First-principles data

PdSb<sub>3</sub>Se<sub>6</sub> (P2<sub>1</sub>/m) was studied in r2SCAN+rVV10, where its Pd 4d PDOS at E<sub>F</sub> (states/eV/Pd atom) equals 0.56, its Sb 5s PDOS at E<sub>F</sub> (states/eV/Sb atom) equals 0.015, its Sb 5p PDOS at E<sub>F</sub> (states/eV/Sb atom) equals 0.11 and its Se 4p PDOS at E<sub>F</sub> (states/eV/Se atom) equals 0.20.